r²SCAN run on BaPd₂Al₃ (space group P6/mmm, No. 191), on the lattice of BaCu2Al3 finished: phonon contribution to the basal-plane electrical resistivity at 300 K = 45.34 μΩ cm, c-axis electron-phonon resistivity at 300 K = 22.20 μΩ cm, electron-phonon coupling parameter = 0.979, mean free path le of conduction electrons at 300 K = 3.882 nm
SevenNet-0 (machine-learned potential) run on V₄Mo₃W (space group Fmmm, No. 69) (remark: doubtful: it relaxed to a cell whose proportions differ from the given one's by over 8%) finished: lowest optical phonon frequency at Γ (imaginary shown as negative) = 45.82 cm^-1